First-principles data

Formula	Case	Theory	Remark	Total energy relative to the perovskite end members (0.5 BaTiO3 + 0.5 LaGaO3) [meV per formula unit]
perovskite (BaTiO3)_8 containing 4 Ba-site La and 4 Ti-site Ga	one quasi-random realization, no residual stress	DFT (PBEsol)	not checked against measurements	55.4